Simulation summary

Formula; Symmetry; System; Method; Remark; Result
Al3BP3Sb; P3m1; at 4 GPa; PET-OMat-S (machine-learned potential); without LO-TO splitting; highest phonon wavenumber at q = 0 (without LO–TO splitting) 563 cm-1
Sr2Ga3Al; P-6m2; -; PBEsol; -; "ħω_p (directional average) 3.721 eV; in-plane Drude plasma frequency 4.142 eV; ħω_p,c 2.686 eV; direction-averaged ρλ 19.79 10⁻¹⁶ Ω m²; basal-plane ρλ 16.38 10⁻¹⁶ Ω m²; (ρλ)_c 33.91 10⁻¹⁶ Ω m²"